Our DFT code (r2SCAN) predicts that Cu₂O grown at 750 °C (anion share 0.8) with N at a doping level of 10^18 cm⁻³ has a log10 of the compensating charge concentration in cm⁻³ of 15.15.

VASP (PBEsol with hybrid band edges) gives 4H-SiC, doped with 10^17 cm⁻³ Al, grown at 1425 °C with anion share 0.8 (remark: an upper limit) a log10 of the compensating charge concentration in cm⁻³ of 12.